{"compound": "heavily gallium-doped germanium layer (3.2×10²⁰ cm⁻³, starting thickness 30 nm) on phosphorus-doped material (1×10¹⁷ cm⁻³) after a 0.2 s hold at 750 °C", "method": "VASP (LDA)", "active dopant at the surface [10¹⁹ cm⁻³]": 30.1}
{"compound": "40 nm of Si with 1×10²¹ cm⁻³ P on 1×10¹⁸ cm⁻³ B, after 0.0012 s at 1120 °C", "method": "r2SCAN solubility by mass action in a pair-diffusion simulation", "active dopant at the surface [10¹⁹ cm⁻³]": 23.0}